First-principles data

Calculations on cubic Ca3GaO in Pm-3m ((001)-plane biaxial strain: +0.8%) with r2SCAN+rVV10 (remark: doubtful: the k-mesh, or the interpolation on it, may be too coarse) yield a strain energy per atom of 0.706 meV/atom and an average in-plane normal stress (+ tensile, − compressive) of 0.754 GPa.

With PET-OMAD-S (machine-learned potential), we obtain for tetragonal HfO2 ((110)-plane biaxial strain: +1.5%) a strain energy per atom of 5.959 meV/atom and an average in-plane normal stress (+ tensile, − compressive) of 5.655 GPa.

With r2SCAN, we obtain for cubic Li2O in Fm-3m ((110)-plane biaxial strain: +0.8%) a strain energy per atom of 0.644 meV/atom and an average in-plane normal stress (+ tensile, − compressive) of 1.595 GPa.

With PBEsol, we obtain for monoclinic Cu2CdSiSTe2Se in Cm (under +2.4% shear between [100] and [010]) a strain energy per atom of 0.637 meV/atom and a shear stress component of 0.360 GPa.